According to r2SCAN meta-GGA, Ag [Fm$\bar{3}$m, No. 225] has a density of states within about 0.2 eV of the Fermi level of 0.257 states/eV per atom and a mean Fermi velocity of 14.73 10⁵ m/s.
At the r2SCAN meta-GGA level, a neutral Mg vacancy defect in In$_2$MgO$_6$Sn [R3, No. 146] (40 atoms per supercell, pure elements as reference) shows a defect formation energy of 9.99 eV.
At the HSE06 hybrid DFT level, a neutral Ga vacancy defect (site 4 of 6) in AlAsGa$_6$P$_6$ [R3m, No. 160] (42 atoms per supercell, pure elements as reference) (remark: doubtful: it includes the strain energy of another functional's geometry) shows a defect formation energy of 4.15 eV.
At the r2SCAN meta-GGA level, MoPtSe$_6$Sn [Cm, No. 8] (remark: doubtful: it includes the strain energy of another functional's geometry) shows an energy of formation of -0.37 eV/atom.